Simulation summary

ordered YTe0.5Se0.5 (No. 99), point defect Br_Te, 1 in 8 by r2SCAN+SOC (remark: doubtful: it includes the strain energy of another functional's geometry) → substitution energy 0.47 eV
NiSc3Zn2 (No. 12), point defect Pt_Ni, 1 in 4 by PET-OMat-S (machine-learned potential) → substitution energy -1.69 eV
Rb4AlIn5 (I4mm) by DFT-HSE06 → density 4.146 g/cm³, mean distance to the nearest neighbour 3.217 Å, lattice constant a 6.895 Å, lattice constant c 15.89 Å, mean distance from In to its 4 nearest neighbours 2.933 Å, mean distance from Al to its 4 nearest neighbours 2.972 Å
BrClZr (No. 160), nanosheet, 4 layers by HSE06+D3(BJ) (remark: doubtful) → electron affinity 4.00 eV
BP2Ti6 (No. 189), (10-10) surface plane, 16.9 Å film by DFT-HSE06 → computed band gap 0.00 eV
ordered Ga0.75Al0.25P0.25As0.75 (No. 25), point defect P_Al^{0}, 32-atom cell by DFT-HSE06 → computed widest gap near the Fermi level 0.685 eV, computed gap between filled and empty levels 0.685 eV
MgSe5Te2Zn6 (No. 160), point defect V_Se^{0} (site 5 of 5), 42-atom cell, from the pure elements by DFT-HSE06 → formation energy 4.02 eV
Au2Ba4O8Sr (No. 139), point defect Ba_i^{0}, 30-atom cell, from the pure elements by DFT-HSE06 (remark: doubtful: it includes the strain energy of another functional's geometry) → formation energy 0.56 eV
CdZr (No. 129) by DFT-r2SCAN → lattice constant a 3.113 Å, lattice constant c 9.008 Å, density 7.748 g/cm³, mean distance to the nearest neighbour 3.088 Å, shortest distance between two atoms 3.064 Å; vs measured: a = 3.124, c = 8.75 Å (B11)
Ge6S3SnTe4 (No. 8), point defect V_Ge^{0} (3-fold site), 28-atom cell, from the pure elements by DFT-r2SCAN (remark: doubtful: it includes the strain energy of another functional's geometry) → formation energy 0.07 eV
Y5ScCu4 (P4/mmm) by r2SCAN+SOC → density of states within about 0.4 eV of the Fermi level 0.887 states/eV per atom
Nb3Ti (No. 225) by DFT-PBEsol → density of states within about 0.4 eV of the Fermi level 1.614 states/eV per atom
Ca2O3V (No. 71), point defect Cl_O (site 1 of 2), 1 in 24 by SOGGA (remark: doubtful) → computed widest gap near the Fermi level 0.467 eV
AlGa2In3P6 (No. 8) by GFN1-xTB (tight binding) → longitudinal speed of sound in a polycrystal 5.327 km/s, transverse speed of sound in a polycrystal 2.817 km/s, elastic Debye temperature 325.5 K
Al2Co3Mo3 (No. 155), (10-10) surface plane, 10.0 Å film by HSE12s → work function 4.41 eV
O6Sn2Zr (No. 162), point defect Sn_i^{0}, 27-atom cell by DD-PBE0 → computed widest gap near the Fermi level 1.985 eV, computed gap between filled and empty levels 1.933 eV
MgScCu2Ga2 (P-3m1) by DFT-HSE06 → computed band gap 0.00 eV
Ta2NbRu (Fm-3m) by DFT-HSE06 (remark: doubtful: it includes the strain energy of another functional's geometry) → formation energy -0.36 eV/atom
Co4Ge4ScSn2 (No. 121), (100) surface plane, 9.7 Å film by r2SCAN+rVV10 → work function 4.65 eV
Cd2Ge4Mn3Re3 (No. 65) by DFT-r2SCAN → bulk modulus 136 GPa
BiSbSc2Te6 (No. 6), nanosheet, 2 layers by r2SCAN+D3(BJ) (remark: doubtful) → ionization energy 6.03 eV
Ga2GeTe (No. 122) by DFT (LDA) (remark: doubtful: it includes the strain energy of another functional's geometry) → formation energy -0.15 eV/atom
MoPt6Ni5, (001) film, about 11 Å thick ({110} on the underlying tetragonal axes), with Co for the outermost Ni by DFT-PBEsol → density of states within about 0.2 eV of the Fermi level 1.222 states/eV per atom, spin polarisation near the Fermi level -47.73 %, largest spin moment on one atom 1.901 μB
V2MnPd8 (C2/m) by DFT-PBEsol (remark: doubtful; without LO-TO splitting) → highest zone-center phonon frequency 238 cm-1